Calculated properties

At the GGA-PBEsol level, AuGaS2 (P42/m) shows a bulk modulus of 8 GPa.
At the GGA-PBEsol level, Na$_9$PTe$_3$ (#221) shows a bulk modulus of 22 GPa.
According to LDA, SSb$_2$Se$_2$ (#164) has a bulk modulus of 48 GPa.
According to HSE, GdKSSe (#10) has a bulk modulus of 40 GPa.